According to HISS, a Ge dangling bond (backed by two Si and one Ge) with N in place of the Ge near the interface of SiO2 on relaxed Si0.5Ge0.5(001) (1.4 Å into the Si0.5Ge0.5 from interface 1) (remark: one site in one model; shallow levels aren't counted) has a stable charge across the gap of Si0.5Ge0.5 of 0.00 e.

At the r²SCAN level, a Si dangling bond (backed by one Ge, one O and one Si) with added OH near the interface of HfO2/SiO2 on Si0.5Ge0.5(001) strained to Si (d = 0.4 Å from interface 4 into Si0.5Ge0.5, lower Si0.5Ge0.5(001)/SiO2 interface) (remark: one site in one model; shallow levels aren't counted; a lower structure may be missing) shows a stable charge across the gap of Si0.5Ge0.5 of 0.00 e.